HSE06 on r²SCAN geometries predicts that an O atom (bonded to 3 Ga; 2.66 Å from the defect) at an O vacancy holding one H (charge -1; as H on metal; the missing O was bonded to 4 Ga; nearest metals Ga at 1.2 Å, Ga at 1.5 Å, Ga at 3.2 Å, Ga at 3.4 Å and Ga at 3.4 Å) in non-crystalline Ga2O3 (remark: such values missed their lab check; a learned potential made the glass; metals trap two of the electrons, and in HSE06 such forms are almost never as stable as charge +1) has a ¹⁷O C_Q of 6.34 MHz.